- Mn3B4 in Immm, at 4 gigapascals: v2-sregTM net spin moment 0.86 Bohr magnetons per atom
- MnCuCoAl in F-43m: GGA-PBEsol net spin moment 1.00 Bohr magnetons per atom
- CdCrF6 in R-3: GGA-PBEsol net spin moment 0.25 Bohr magnetons per atom
- BaCu3O4 in Cmmm, uniaxially strained by -2.25% along [100]: r²SCAN (remark: doubtful) net spin moment 0.12 Bohr magnetons per atom
- Ti2WPt3 in P3m1, at 12 GPa: GGA-PBEsol net spin moment 0.06 Bohr magnetons per atom
- TaWCr2C4 in C2/m, in the unit cell of TaWV2C4: GGA-PBEsol net spin moment 0.36 Bohr magnetons per atom
- Co2FeSi in P4_2/mmc: r²SCAN net spin moment 1.43 Bohr magnetons per atom; vs observed: Co2FeSi (phase not stated): saturation moment per atom = 1.5 μB (bulk sample)
- TiFe2Al in P4/mmm: DFT-LDA net spin moment 0.06 Bohr magnetons per atom; vs observed: TiFe2Al (phase not stated): saturation moment per atom = 0.0275 μB (4.2 K)
- Zr2Mo2CrC5 in R3m, +1% uniaxial strain along [0001]: GGA-PBEsol net spin moment 0.18 Bohr magnetons per atom
- HfCr2N in Immm: r²SCAN net spin moment 0.75 Bohr magnetons per atom
- paramontroseite VO2: GGA-PBEsol net spin moment 0.33 Bohr magnetons per atom
- K2MnCl4Br2 in I4/mmm, ε = +2.4% along [001], all other strain components zero: GGA-PBEsol net spin moment 0.33 Bohr magnetons per atom
- CaReF6 in R-3m: TM net spin moment 0.38 Bohr magnetons per atom
- BaFeSbO6 in P312, on the lattice of BaRuSbO6: r²SCAN net spin moment 0.33 Bohr magnetons per atom
- Cs2MnCl4 in I4/mmm: HISS (remark: not the ground state) net spin moment 0.71 Bohr magnetons per atom
- Nd2ScNO3 in I4mm: HSE net spin moment 0.86 Bohr magnetons per atom